Si DB backed by three N atoms near the interface of Si3N4 with the polar faces of Al0.25Ga0.75N, 5.1 Å into the amorphous Si3N4 from interface 2, the N face, (000-1), of Al0.25Ga0.75N against Si3N4, total charge 0, reaction: Si• + NH3 → Si-NH2 + H
functional: r2SCAN+rVV10
remark: one path at one site in one model; the bonds that change differ from those named; not checked against measurements
ΔETS vs. DB⁰ + NH3(g): 0.49 eV
EFS relative to neutral DB + NH3(g): 0.26 eV